{"formula": "Nb5Si3", "sg": "P63/mcm, hexagonal", "xc": "mBEEF", "N(E) within ~0.4 eV of EF [states/eV per atom]": 0.641}
{"formula": "Fe4CoIn2", "sg": "R-3m", "case": "+1.5% uniaxial strain along [0001], other dimensions held", "xc": "PBEsol", "N(E) within ~0.2 eV of EF [states/eV per atom]": 0.666, "spin polarisation of the electronic states near the Fermi level [%]": -19.57, "maximum atom-resolved spin moment [μ_B]": 2.446, "elastic strain energy [meV/atom]": 2.274, "σ (uniaxial, tension positive) [GPa]": 3.671}
{"formula": "BiSbSTe2", "sg": "Cm, monoclinic", "xc": "vdW-DF3-opt2", "N(E) within ~0.2 eV of EF [states/eV per atom]": 0.118}
{"formula": "LiRu3C", "sg": "Pm-3m, cubic", "xc": "RPA@PBEsol", "remark": "doubtful: it includes the strain energy of another functional's geometry", "E_form [eV atom⁻¹]": 0.35}